Relaxed structures from a DFT study of these cases:
- a layer of atomic O on the Si-terminated C49-TiSi2(021) surface; axes a < c < b, 9.8 O atoms/nm²
- subsurface interstitial O under the Si-terminated C49-TiSi2(021) surface; axes a < c < b
- inward diffusion of O at the Si-terminated C49-TiSi2(021) surface; axes a < c < b
- outward diffusion of O at the Si-terminated C49-TiSi2(021) surface; axes a < c < b
- the transition state for diffusion of O into the Si-terminated C49-TiSi2(021) surface; axes a < c < b

They can include metastable forms, forms that only their symmetry keeps from distorting, and reference structures, such as a clean host or a free molecule. Many lattices were held, and may come from another functional. Learned potentials proposed many of the starting structures, and made any amorphous part.

A slab (8 O, 48 Si and 24 Ti atoms), relaxed in rev-vdW-DF2 with the first 24 atoms held:
80
Lattice="9.3262 0 0 -3.2944 8.7249 0 0 0 25.3" pbc="T T F"
Si 5.663 0.383 5.5
Si 7.674 3.291 5.5
Si 0.358 6.2 5.5
Si 3.088 2.163 5.871
Si 5.099 5.072 5.871
Si -2.217 7.98 5.871
Ti 8.273 0.728 6.526
Ti 0.958 3.636 6.526
Ti 2.968 6.545 6.526
Ti 5.544 2.615 6.798
Ti -1.771 5.523 6.798
Ti 0.239 8.431 6.798
Si 1.403 1.179 7.454
Si 3.414 4.087 7.454
Si 5.425 6.996 7.454
Si 6.144 0.051 7.824
Si 8.154 2.959 7.824
Si 0.839 5.868 7.824
Si 4.296 1.328 8.66
Si 6.307 4.237 8.66
Si -1.009 7.145 8.66
Si 9.037 0.2 9.031
Si 1.721 3.109 9.031
Si 3.732 6.017 9.031
Ti 6.912 1.675 9.689
Ti -0.397 4.572 9.709
Ti 1.603 7.482 9.699
Ti 2.17 0.64 10.012
Ti 4.193 3.554 10.013
Ti 6.196 6.465 9.982
Si 4.05 7.951 10.629
Si 0.041 2.126 10.661
Si 2.051 5.025 10.662
Si 4.795 0.983 10.99
Si 6.791 3.902 11.004
Si -0.535 6.813 10.995
Si 4.98 5.216 11.823
Si -2.389 8.045 11.841
Si 2.992 2.226 11.87
Si 7.629 1.161 12.214
Si 0.229 4.168 12.237
Si 2.343 6.986 12.228
Ti 5.53 2.613 12.891
Ti -1.749 5.517 12.903
Ti 0.215 8.435 12.866
Ti 0.716 1.472 13.147
Ti 2.915 4.615 13.145
Ti 4.797 7.44 13.153
O 1.265 3.418 13.454
Si 5.964 0.158 13.903
Si 0.674 6.1 13.91
Si 7.888 3.037 13.963
Si 3.481 1.822 14.205
Si 5.451 4.909 14.154
Si -1.916 7.744 14.181
Si 8.812 0.328 15.07
Si 3.671 6.112 15.135
Si 1.612 3.227 15.224
Si 6.221 2.077 15.404
Si -1.102 5.076 15.489
Si 0.863 8.008 15.472
Ti 4.135 3.565 15.816
Ti 2.02 0.683 15.968
Ti 6.139 6.583 16.023
Ti 1.458 5.538 16.405
Ti 3.279 8.249 16.619
Ti -0.523 2.753 16.702
Si -0.669 6.922 17.044
Si 4.285 1.407 17.208
Si 6.213 4.205 17.188
Si 9.072 0.178 17.369
O 0.947 3.625 17.798
O 2.908 6.538 17.778
O 5.434 0.455 17.877
Si 2.545 3.194 17.911
O 7.468 3.435 17.903
Si 3.919 5.225 17.875
O 5.574 5.572 18.109
O 2.816 1.528 18.158
O 3.275 4.194 19.047

A slab (8 O, 48 Si and 24 Ti atoms), relaxed in rev-vdW-DF2 with the first 24 atoms held:
80
Lattice="9.3262 0 0 -3.2944 8.7249 0 0 0 25.3" pbc="T T F"
Si 5.663 0.383 5.5
Si 7.674 3.291 5.5
Si 0.358 6.2 5.5
Si 3.088 2.163 5.871
Si 5.099 5.072 5.871
Si -2.217 7.98 5.871
Ti 8.273 0.728 6.526
Ti 0.958 3.636 6.526
Ti 2.968 6.545 6.526
Ti 5.544 2.615 6.798
Ti -1.771 5.523 6.798
Ti 0.239 8.431 6.798
Si 1.403 1.179 7.454
Si 3.414 4.087 7.454
Si 5.425 6.996 7.454
Si 6.144 0.051 7.824
Si 8.154 2.959 7.824
Si 0.839 5.868 7.824
Si 4.296 1.328 8.66
Si 6.307 4.237 8.66
Si -1.009 7.145 8.66
Si 9.037 0.2 9.031
Si 1.721 3.109 9.031
Si 3.732 6.017 9.031
Ti 6.91 1.669 9.706
Ti -0.406 4.58 9.712
Ti 1.617 7.477 9.692
Ti 2.169 0.652 9.996
Ti 4.18 3.547 10.006
Ti 6.197 6.474 10.002
Si 0.032 2.127 10.644
Si 2.052 5.011 10.663
Si 4.062 7.931 10.651
Si 4.774 0.961 10.995
Si 6.756 3.927 10.964
Si -0.505 6.845 10.973
Si 2.932 2.248 11.851
Si 4.956 5.171 11.85
Si -2.368 8.115 11.85
Si 7.675 1.112 12.236
Si 2.376 6.921 12.243
Si 0.385 4.053 12.256
Ti -1.69 5.655 12.833
Ti 5.513 2.485 12.905
Ti 0.263 8.382 12.885
Ti 0.776 1.604 13.149
Ti 4.843 7.376 13.145
Ti 2.869 4.477 13.166
O 7.03 3.831 13.583
Si 6.024 0.059 13.89
Si 0.721 5.915 13.905
Si 3.379 1.857 14.166
Si 5.54 4.838 14.165
Si -1.871 7.785 14.176
Si 8.164 2.765 14.325
Si 8.857 0.279 15.076
Si 3.697 6.066 15.122
Si 1.679 3.168 15.156
Si 6.219 1.867 15.485
Si 0.902 7.939 15.479
Si -0.982 5.182 15.632
Ti 4.25 3.507 15.842
Ti 2.061 0.641 16.044
Ti 6.203 6.559 16.011
Ti 1.552 5.468 16.471
Ti 3.275 8.163 16.716
Ti -0.301 2.873 16.883
Si 4.346 1.309 17.237
Si 6.302 4.202 17.166
Si -0.561 6.976 17.163
Si 9.081 0.186 17.39
O 2.972 6.454 17.848
Si 2.713 3.166 17.942
O 7.557 3.457 17.915
O 1.127 3.699 17.914
Si 4.034 5.182 17.908
O 5.436 0.341 17.987
O 5.678 5.585 18.084
O 2.857 1.488 18.174
O 3.477 4.125 19.098

A slab (8 O, 48 Si and 24 Ti atoms), relaxed in rev-vdW-DF2 with the first 24 atoms held:
80
Lattice="9.3262 0 0 -3.2944 8.7249 0 0 0 25.3" pbc="T T F"
Si 5.663 0.383 5.5
Si 7.674 3.291 5.5
Si 0.358 6.2 5.5
Si 3.088 2.163 5.871
Si 5.099 5.072 5.871
Si -2.217 7.98 5.871
Ti 8.273 0.728 6.526
Ti 0.958 3.636 6.526
Ti 2.968 6.545 6.526
Ti 5.544 2.615 6.798
Ti -1.771 5.523 6.798
Ti 0.239 8.431 6.798
Si 1.403 1.179 7.454
Si 3.414 4.087 7.454
Si 5.425 6.996 7.454
Si 6.144 0.051 7.824
Si 8.154 2.959 7.824
Si 0.839 5.868 7.824
Si 4.296 1.328 8.66
Si 6.307 4.237 8.66
Si -1.009 7.145 8.66
Si 9.037 0.2 9.031
Si 1.721 3.109 9.031
Si 3.732 6.017 9.031
Ti 6.907 1.668 9.693
Ti -0.402 4.579 9.695
Ti 1.605 7.486 9.698
Ti 2.169 0.647 10.003
Ti 4.192 3.56 10.015
Ti 6.196 6.456 10.005
Si 0.033 2.129 10.636
Si 4.064 7.94 10.637
Si 2.049 5.025 10.652
Si 4.773 0.998 10.993
Si 6.796 3.896 11.001
Si -0.533 6.807 10.985
Si 2.913 2.285 11.822
Si -2.366 8.083 11.847
Si 4.969 5.168 11.884
Si 7.659 1.157 12.204
Si 0.347 4.049 12.225
Si 2.376 6.958 12.225
Ti 0.228 8.419 12.814
Ti 5.54 2.611 12.873
Ti -1.741 5.51 12.86
Ti 0.795 1.598 13.132
Ti 4.853 7.413 13.133
Ti 2.811 4.497 13.183
Si 5.99 0.152 13.847
Si 0.689 5.993 13.846
Si 8.033 3.021 13.985
Si 3.336 1.898 14.124
Si 5.564 4.8 14.237
Si -1.892 7.743 14.17
Si 8.85 0.4 15.018
Si 3.785 6.088 15.06
Si 1.461 3.168 15.183
Si 6.235 2.08 15.357
Si 0.939 7.968 15.355
Si -0.974 5.025 15.471
Ti 4.063 3.47 15.844
Ti 2.07 0.695 15.966
Ti 6.247 6.548 16.079
Ti 1.651 5.616 16.291
Ti 3.311 8.249 16.536
Si -0.551 6.885 17.008
Si 9.142 0.16 17.311
O 3.478 2.082 17.425
Ti 0.013 2.782 17.43
Si 6.079 3.713 17.526
O 2.933 6.528 17.716
Si 3.916 5.189 17.759
O 7.686 3.489 17.886
O 5.672 0.354 18.028
O 5.632 5.379 17.997
Si 4.983 1.745 18.425
O 1.217 2.701 18.853
Si 2.828 2.784 18.895
O 3.327 4.33 19.08
O 3.895 1.824 19.739

A slab (8 O, 48 Si and 24 Ti atoms), relaxed in rev-vdW-DF2 with the first 24 atoms held:
80
Lattice="9.3262 0 0 -3.2944 8.7249 0 0 0 25.3" pbc="T T F"
Si 5.663 0.383 5.5
Si 7.674 3.291 5.5
Si 0.358 6.2 5.5
Si 3.088 2.163 5.871
Si 5.099 5.072 5.871
Si -2.217 7.98 5.871
Ti 8.273 0.728 6.526
Ti 0.958 3.636 6.526
Ti 2.968 6.545 6.526
Ti 5.544 2.615 6.798
Ti -1.771 5.523 6.798
Ti 0.239 8.431 6.798
Si 1.403 1.179 7.454
Si 3.414 4.087 7.454
Si 5.425 6.996 7.454
Si 6.144 0.051 7.824
Si 8.154 2.959 7.824
Si 0.839 5.868 7.824
Si 4.296 1.328 8.66
Si 6.307 4.237 8.66
Si -1.009 7.145 8.66
Si 9.037 0.2 9.031
Si 1.721 3.109 9.031
Si 3.732 6.017 9.031
Ti 6.908 1.671 9.688
Ti -0.404 4.581 9.701
Ti 1.602 7.484 9.703
Ti 2.168 0.65 10.006
Ti 4.193 3.561 10.008
Ti 6.197 6.454 10.007
Si 0.033 2.131 10.628
Si 2.048 5.027 10.645
Si 4.061 7.94 10.634
Si 4.774 0.999 10.99
Si 6.8 3.899 11.004
Si -0.542 6.809 10.995
Si 2.926 2.296 11.823
Si -2.383 8.087 11.835
Si 4.956 5.167 11.877
Si 7.668 1.153 12.19
Si 0.345 4.048 12.225
Si 2.37 6.95 12.224
Ti 0.221 8.435 12.831
Ti 5.552 2.605 12.858
Ti -1.754 5.501 12.898
Ti 0.805 1.604 13.115
Ti 4.834 7.409 13.139
Ti 2.816 4.505 13.197
Si 5.99 0.154 13.822
Si 0.689 5.975 13.844
Si 8.044 3.018 13.967
Si 3.351 1.977 14.121
Si -1.921 7.763 14.144
Si 5.489 4.799 14.215
Si 8.824 0.453 14.985
Si 3.771 6.074 15.119
Si 1.447 3.194 15.165
Si 6.25 2.037 15.333
Si 0.96 7.914 15.312
Si -0.999 5.018 15.505
Ti 2.105 0.704 15.951
Ti 4.134 3.461 16.04
Ti 6.239 6.556 16.022
Ti 1.614 5.606 16.328
Ti 3.37 8.343 16.48
Si -0.567 6.918 16.992
O 3.428 1.549 17.088
Si 6.346 4.126 17.202
Si 9.182 0.281 17.267
Ti 0.068 3.006 17.484
O 2.893 6.657 17.688
O 5.845 0.548 17.992
Si 4.827 1.787 17.968
O 7.666 3.532 18.017
Si 3.938 5.412 17.97
O 5.64 5.574 17.998
O 1.406 3.093 18.78
Si 3.009 3.407 18.837
O 4.052 2.238 19.39
O 3.453 4.853 19.493

A slab (8 O, 48 Si and 24 Ti atoms), relaxed in rev-vdW-DF2 with the first 24 atoms held:
80
Lattice="9.3262 0 0 -3.2944 8.7249 0 0 0 25.3" pbc="T T F"
Si 5.663 0.383 5.5
Si 7.674 3.291 5.5
Si 0.358 6.2 5.5
Si 3.088 2.163 5.871
Si 5.099 5.072 5.871
Si -2.217 7.98 5.871
Ti 8.273 0.728 6.526
Ti 0.958 3.636 6.526
Ti 2.968 6.545 6.526
Ti 5.544 2.615 6.798
Ti -1.771 5.523 6.798
Ti 0.239 8.431 6.798
Si 1.403 1.179 7.454
Si 3.414 4.087 7.454
Si 5.425 6.996 7.454
Si 6.144 0.051 7.824
Si 8.154 2.959 7.824
Si 0.839 5.868 7.824
Si 4.296 1.328 8.66
Si 6.307 4.237 8.66
Si -1.009 7.145 8.66
Si 9.037 0.2 9.031
Si 1.721 3.109 9.031
Si 3.732 6.017 9.031
Ti 6.91 1.671 9.696
Ti -0.405 4.577 9.698
Ti 1.602 7.489 9.696
Ti 2.168 0.644 9.998
Ti 4.189 3.559 10.013
Ti 6.197 6.459 10.008
Si 0.032 2.127 10.643
Si 2.045 5.03 10.645
Si 4.061 7.94 10.636
Si 4.771 1.004 10.99
Si 6.792 3.898 11.002
Si -0.537 6.806 10.986
Si 2.896 2.282 11.809
Si 4.965 5.172 11.871
Si -2.369 8.091 11.853
Si 7.66 1.155 12.217
Si 0.341 4.05 12.229
Si 2.375 6.963 12.22
Ti 0.231 8.419 12.809
Ti 5.542 2.607 12.877
Ti -1.75 5.509 12.867
Ti 2.813 4.507 13.149
Ti 4.85 7.413 13.122
Ti 0.776 1.601 13.171
Si 0.682 5.988 13.832
Si 5.995 0.159 13.86
Si 7.99 3.047 13.98
Si 3.343 1.894 14.092
Si 5.537 4.808 14.224
Si -1.873 7.733 14.176
Si 8.854 0.299 15.054
Si 1.514 3.236 15.082
Si 3.752 6.105 15.055
Si 0.927 7.964 15.343
Si 6.205 2.08 15.398
Si -0.986 5.021 15.478
Ti 4.036 3.478 15.8
Ti 2.122 0.692 15.962
Ti 6.198 6.533 16.04
Ti 1.603 5.618 16.27
Ti 3.234 8.251 16.606
Ti -0.432 2.589 16.872
Si -0.586 6.901 16.988
Si 9.082 0.016 17.346
O 3.349 2.044 17.288
Si 5.912 3.659 17.61
O 2.877 6.537 17.721
Si 3.81 5.163 17.751
O 7.524 3.409 17.863
O 5.48 0.347 18.039
O 5.497 5.31 18.099
O 0.923 2.713 18.309
Si 4.726 1.705 18.45
Si 2.488 2.742 18.658
O 3.034 4.263 18.945
O 3.462 1.755 19.607

A slab (8 O, 48 Si and 24 Ti atoms), relaxed in rev-vdW-DF2 with the first 24 atoms held:
80
Lattice="9.3262 0 0 -3.2944 8.7249 0 0 0 25.3" pbc="T T F"
Si 5.663 0.383 5.5
Si 7.674 3.291 5.5
Si 0.358 6.2 5.5
Si 3.088 2.163 5.871
Si 5.099 5.072 5.871
Si -2.217 7.98 5.871
Ti 8.273 0.728 6.526
Ti 0.958 3.636 6.526
Ti 2.968 6.545 6.526
Ti 5.544 2.615 6.798
Ti -1.771 5.523 6.798
Ti 0.239 8.431 6.798
Si 1.403 1.179 7.454
Si 3.414 4.087 7.454
Si 5.425 6.996 7.454
Si 6.144 0.051 7.824
Si 8.154 2.959 7.824
Si 0.839 5.868 7.824
Si 4.296 1.328 8.66
Si 6.307 4.237 8.66
Si -1.009 7.145 8.66
Si 9.037 0.2 9.031
Si 1.721 3.109 9.031
Si 3.732 6.017 9.031
Ti 6.906 1.67 9.696
Ti -0.403 4.581 9.703
Ti 1.604 7.488 9.704
Ti 2.173 0.644 9.997
Ti 4.194 3.554 10.012
Ti 6.196 6.46 10.004
Si 0.029 2.124 10.628
Si 2.056 5.035 10.645
Si 4.056 7.942 10.64
Si 4.77 0.996 10.998
Si 6.791 3.907 10.997
Si -0.534 6.82 10.991
Si 2.909 2.279 11.811
Si -2.39 8.098 11.824
Si 4.959 5.185 11.855
Si 7.658 1.151 12.21
Si 0.36 4.05 12.231
Si 2.378 6.955 12.241
Ti 5.556 2.602 12.879
Ti -1.75 5.531 12.863
Ti 0.245 8.41 12.862
Ti 0.793 1.588 13.119
Ti 2.835 4.499 13.144
Ti 4.828 7.42 13.15
Si 0.708 5.958 13.844
Si 6.004 0.156 13.923
Si 8.021 3.072 13.879
Si 3.369 1.886 14.105
Si -1.915 7.779 14.127
Si 5.514 4.86 14.183
Si 8.823 0.366 15.025
Si 1.617 3.122 15.096
Si 3.706 6.05 15.116
Si 6.322 2.103 15.364
Si -1.077 5.079 15.407
Si 0.916 7.915 15.423
Ti 4.166 3.539 15.783
Ti 2.05 0.624 15.96
Ti 6.195 6.631 16.011
Ti 1.502 5.411 16.353
Ti -0.51 2.784 16.613
Ti 3.298 8.152 16.687
Si -0.62 6.878 17.012
Si 4.308 1.234 17.053
Si 9.091 0.235 17.326
Si 6.519 4.51 17.395
O 5.065 3.672 17.615
O 0.891 3.708 17.796
O 3.022 6.533 17.779
O 5.491 0.46 17.866
Si 2.461 3.295 17.919
O 2.929 1.674 18.048
O 7.696 3.588 17.986
Si 4.025 5.2 17.966
O 5.623 5.861 18.102
O 3.175 4.269 19.086

A slab (8 O, 48 Si and 24 Ti atoms), relaxed in rev-vdW-DF2 with the first 24 atoms held:
80
Lattice="9.3262 0 0 -3.2944 8.7249 0 0 0 25.3" pbc="T T F"
Si 5.663 0.383 5.5
Si 7.674 3.291 5.5
Si 0.358 6.2 5.5
Si 3.088 2.163 5.871
Si 5.099 5.072 5.871
Si -2.217 7.98 5.871
Ti 8.273 0.728 6.526
Ti 0.958 3.636 6.526
Ti 2.968 6.545 6.526
Ti 5.544 2.615 6.798
Ti -1.771 5.523 6.798
Ti 0.239 8.431 6.798
Si 1.403 1.179 7.454
Si 3.414 4.087 7.454
Si 5.425 6.996 7.454
Si 6.144 0.051 7.824
Si 8.154 2.959 7.824
Si 0.839 5.868 7.824
Si 4.296 1.328 8.66
Si 6.307 4.237 8.66
Si -1.009 7.145 8.66
Si 9.037 0.2 9.031
Si 1.721 3.109 9.031
Si 3.732 6.017 9.031
Ti 6.909 1.671 9.696
Ti -0.407 4.578 9.699
Ti 1.606 7.489 9.698
Ti 2.174 0.641 10.002
Ti 4.189 3.551 10.005
Ti 6.2 6.465 10.002
Si 0.036 2.121 10.64
Si 2.047 5.032 10.642
Si 4.061 7.943 10.64
Si 4.774 0.994 10.992
Si 6.788 3.908 10.992
Si -0.532 6.815 10.989
Si 2.922 2.269 11.832
Si 4.941 5.19 11.832
Si -2.369 8.086 11.857
Si 7.668 1.147 12.221
Si 0.356 4.053 12.23
Si 2.366 6.961 12.231
Ti 5.559 2.606 12.856
Ti -1.761 5.526 12.855
Ti 0.241 8.421 12.855
Ti 0.798 1.587 13.142
Ti 2.814 4.503 13.133
Ti 4.829 7.419 13.143
Si 0.685 5.974 13.847
Si 5.993 0.139 13.891
Si 8.021 3.071 13.892
Si 3.416 1.891 14.14
Si 5.469 4.863 14.139
Si -1.87 7.741 14.184
Si 8.879 0.311 15.047
Si 1.656 3.13 15.094
Si 3.688 6.072 15.093
Si 6.316 2.084 15.311
Si -1.065 5.066 15.416
Si 0.919 7.933 15.415
Ti 4.181 3.559 15.795
Ti 2.119 0.656 16.016
Ti 6.167 6.511 16.016
Ti 1.47 5.43 16.317
Ti -0.463 2.708 16.564
Ti 3.335 8.206 16.565
Si -0.608 6.871 17.001
Si 9.123 0.143 17.344
Si 4.455 1.426 17.317
Si 6.274 4.056 17.317
O 0.901 3.678 17.75
O 5.096 2.928 17.827
O 2.914 6.589 17.752
O 5.472 0.3 17.869
Si 2.473 3.263 17.884
O 7.687 3.502 17.868
Si 3.855 5.264 17.883
O 2.887 1.621 18.078
O 5.539 5.454 18.075
O 3.164 4.264 19.042

A slab (8 O, 48 Si and 24 Ti atoms), relaxed in rev-vdW-DF2 with the first 24 atoms held:
80
Lattice="9.3262 0 0 -3.2944 8.7249 0 0 0 25.3" pbc="T T F"
Si 5.663 0.383 5.5
Si 7.674 3.291 5.5
Si 0.358 6.2 5.5
Si 3.088 2.163 5.871
Si 5.099 5.072 5.871
Si -2.217 7.98 5.871
Ti 8.273 0.728 6.526
Ti 0.958 3.636 6.526
Ti 2.968 6.545 6.526
Ti 5.544 2.615 6.798
Ti -1.771 5.523 6.798
Ti 0.239 8.431 6.798
Si 1.403 1.179 7.454
Si 3.414 4.087 7.454
Si 5.425 6.996 7.454
Si 6.144 0.051 7.824
Si 8.154 2.959 7.824
Si 0.839 5.868 7.824
Si 4.296 1.328 8.66
Si 6.307 4.237 8.66
Si -1.009 7.145 8.66
Si 9.037 0.2 9.031
Si 1.721 3.109 9.031
Si 3.732 6.017 9.031
Ti 6.907 1.673 9.688
Ti -0.405 4.583 9.7
Ti 1.604 7.484 9.7
Ti 2.182 0.649 10.002
Ti 4.181 3.541 10.007
Ti 6.192 6.466 9.997
Si 0.032 2.12 10.639
Si 4.048 7.944 10.634
Si 2.052 5.033 10.65
Si 4.789 0.985 11.014
Si 6.782 3.9 10.997
Si -0.523 6.824 10.992
Si 4.911 5.187 11.8
Si -2.377 8.092 11.826
Si 2.948 2.252 11.867
Si 7.658 1.149 12.203
Si 0.362 4.056 12.232
Si 2.366 6.971 12.233
Ti -1.766 5.54 12.817
Ti 5.556 2.603 12.897
Ti 0.26 8.407 12.895
Ti 0.814 1.577 13.122
Ti 4.81 7.411 13.106
Ti 2.811 4.489 13.18
Si 8.017 3.066 13.85
Si 0.682 5.966 13.87
Si 6.027 0.117 14.023
Si 5.403 4.922 14.084
Si -1.926 7.77 14.134
Si 3.44 1.854 14.217
Si 8.755 0.328 14.993
Si 1.648 3.066 15.09
Si 3.552 6.196 15.121
Si -1.056 5.042 15.33
Si 6.387 2.123 15.41
Si 0.945 7.877 15.542
Ti 4.345 3.638 15.876
Ti 6.036 6.573 15.882
Ti 2.022 0.534 16.06
Ti 1.375 5.231 16.33
Ti -0.498 2.77 16.588
Si 4.379 1.302 17.077
Si -0.959 6.606 17.18
Si 9.03 0.1 17.303
O 5.397 4.843 17.294
Ti 3.305 7.774 17.341
Si 2.68 3.172 17.772
O 1.103 3.735 17.78
O 2.814 1.453 17.927
O 5.444 0.375 17.965
O 7.702 3.46 18.002
Si 7.002 4.908 18.198
O 3.691 6.512 18.635
Si 4.527 5.114 18.77
O 3.505 3.882 19.085
O 5.989 5.142 19.555

A slab (8 O, 48 Si and 24 Ti atoms), relaxed in rev-vdW-DF2 with the first 24 atoms held:
80
Lattice="9.3262 0 0 -3.2944 8.7249 0 0 0 25.3" pbc="T T F"
Si 5.663 0.383 5.5
Si 7.674 3.291 5.5
Si 0.358 6.2 5.5
Si 3.088 2.163 5.871
Si 5.099 5.072 5.871
Si -2.217 7.98 5.871
Ti 8.273 0.728 6.526
Ti 0.958 3.636 6.526
Ti 2.968 6.545 6.526
Ti 5.544 2.615 6.798
Ti -1.771 5.523 6.798
Ti 0.239 8.431 6.798
Si 1.403 1.179 7.454
Si 3.414 4.087 7.454
Si 5.425 6.996 7.454
Si 6.144 0.051 7.824
Si 8.154 2.959 7.824
Si 0.839 5.868 7.824
Si 4.296 1.328 8.66
Si 6.307 4.237 8.66
Si -1.009 7.145 8.66
Si 9.037 0.2 9.031
Si 1.721 3.109 9.031
Si 3.732 6.017 9.031
Ti 6.897 1.679 9.678
Ti -0.4 4.564 9.731
Ti 1.607 7.495 9.695
Ti 2.176 0.643 10.009
Ti 4.195 3.554 10.001
Ti 6.192 6.457 9.983
Si 0.04 2.116 10.646
Si 2.081 5.046 10.627
Si 4.055 7.959 10.636
Si 4.782 1.002 10.998
Si 6.79 3.915 11.019
Si -0.517 6.814 10.989
Si 2.933 2.303 11.828
Si 4.932 5.212 11.814
Si -2.384 8.034 11.834
Si 7.622 1.129 12.182
Si 2.34 6.967 12.237
Si 0.387 4.131 12.26
Ti 5.539 2.615 12.892
Ti -1.813 5.617 12.876
Ti 0.238 8.428 12.862
Ti 0.898 1.47 13.069
Ti 2.86 4.53 13.149
Ti 4.803 7.443 13.148
O -0.169 3.062 13.588
Si 5.977 0.142 13.893
Si 0.684 5.974 13.884
Si 3.388 1.919 14.15
Si 5.396 4.976 14.136
Si 7.614 3.369 14.197
Si -1.892 7.769 14.18
Si 8.85 0.361 15.039
Si 3.636 6.117 15.143
Si 1.701 3.164 15.228
Si 0.872 7.995 15.44
Si 6.253 1.973 15.468
Si -1.099 5.228 15.578
Ti 4.224 3.562 15.852
Ti 2.011 0.691 16.003
Ti 6.13 6.677 16.061
Ti 1.453 5.506 16.403
Ti 3.249 8.222 16.641
Ti -0.426 2.883 16.925
Si -0.607 7.034 17.12
Si 4.297 1.389 17.237
Si 6.227 4.278 17.198
Si 9.04 0.258 17.361
O 2.905 6.538 17.802
O 5.41 0.411 17.924
Si 2.637 3.222 17.903
O 1.03 3.714 17.879
Si 3.956 5.259 17.885
O 7.471 3.519 17.959
O 5.605 5.665 18.1
O 2.801 1.541 18.15
O 3.363 4.206 19.063

A slab (8 O, 48 Si and 24 Ti atoms), relaxed in rev-vdW-DF2 with the first 24 atoms held:
80
Lattice="9.3262 0 0 -3.2944 8.7249 0 0 0 25.3" pbc="T T F"
Si 5.663 0.383 5.5
Si 7.674 3.291 5.5
Si 0.358 6.2 5.5
Si 3.088 2.163 5.871
Si 5.099 5.072 5.871
Si -2.217 7.98 5.871
Ti 8.273 0.728 6.526
Ti 0.958 3.636 6.526
Ti 2.968 6.545 6.526
Ti 5.544 2.615 6.798
Ti -1.771 5.523 6.798
Ti 0.239 8.431 6.798
Si 1.403 1.179 7.454
Si 3.414 4.087 7.454
Si 5.425 6.996 7.454
Si 6.144 0.051 7.824
Si 8.154 2.959 7.824
Si 0.839 5.868 7.824
Si 4.296 1.328 8.66
Si 6.307 4.237 8.66
Si -1.009 7.145 8.66
Si 9.037 0.2 9.031
Si 1.721 3.109 9.031
Si 3.732 6.017 9.031
Ti 6.904 1.672 9.685
Ti -0.406 4.575 9.711
Ti 1.606 7.481 9.704
Ti 2.179 0.647 10.002
Ti 4.193 3.55 10.006
Ti 6.199 6.467 9.999
Si 0.039 2.13 10.638
Si 4.052 7.942 10.638
Si 2.048 5.025 10.661
Si 4.782 0.982 10.995
Si 6.775 3.918 10.994
Si -0.526 6.809 10.998
Si 2.949 2.278 11.846
Si 4.92 5.211 11.823
Si -2.372 8.082 11.837
Si 7.648 1.15 12.169
Si 2.356 6.965 12.25
Si 0.349 4.045 12.266
Ti 5.541 2.597 12.869
Ti -1.751 5.53 12.884
Ti 0.237 8.415 12.867
Ti 0.876 1.557 13.095
Ti 4.827 7.441 13.15
Ti 2.828 4.497 13.172
Si 5.998 0.147 13.902
Si 7.764 3.179 13.897
Si 0.692 5.975 13.885
Si 5.438 4.907 14.13
Si 3.433 1.873 14.179
Si -1.937 7.799 14.172
O -0.495 2.084 14.697
Si 8.811 0.329 15.071
Si 3.682 6.105 15.127
Si 1.75 3.125 15.194
Si 6.146 2.061 15.424
Si 0.907 7.96 15.44
Si -1.099 5.072 15.514
Ti 4.202 3.585 15.847
Ti 2.066 0.607 16.049
Ti 6.181 6.557 16.031
Ti 1.5 5.451 16.388
Ti 3.289 8.229 16.644
Ti -0.386 2.848 16.851
Si -0.6 6.908 17.04
Si 4.326 1.386 17.212
Si 6.279 4.232 17.191
Si 9.061 0.209 17.363
O 2.946 6.53 17.789
O 5.467 0.442 17.905
Si 2.65 3.212 17.912
O 7.533 3.485 17.948
O 1.043 3.681 17.868
Si 3.987 5.241 17.895
O 2.841 1.528 18.144
O 5.636 5.611 18.115
O 3.375 4.193 19.072
